First-principles data

Crystal & Symmetry & Functional & Remark & E$_{mix}$ (ref. LiNbO$_3$ and LiBiO$_3$, both R-3) [meV atom⁻¹] \\
\hline
Li2NbBiO6 & R3 & PBE & doubtful: the cell and its end members may not have kept one structure & 45.47 \\